formula & symmetry & case & functional & average volume per atom [Å³ per atom] \\
\hline
CsNa$_{2}$SbSeS$_{3}$ & Cm, no. 8 & - & r2SCAN+SOC & 31 \\
PoTeCl$_{2}$ & C2/m, no. 12 & - & optPBE-vdW & 31 \\
Rb$_{2}$SeBr$_{4}$ & I4/mmm, no. 139 & +1% isotropic strain within the (110) plane & r2SCAN & 39 \\
MgNi$_{2}$Al & P4/mmm, no. 123 & uniaxial strain ε = +0.75% along [110] & PBEsol & 13 \\